Calculated properties

DFT-PBEsol gives the (001) surface of Pt2Ag3 [I4/mmm] (10.3 Å film) a N(E) within ~0.2 eV of EF of 0.526 states/eV per atom.

DFT-r2SCAN predicts that the (100) surface of ordered PdTe0.5SeS0.5 [P21, #4] (film thickness 18.3 Å) has a N(E) within ~0.2 eV of EF of 0.331 states/eV per atom.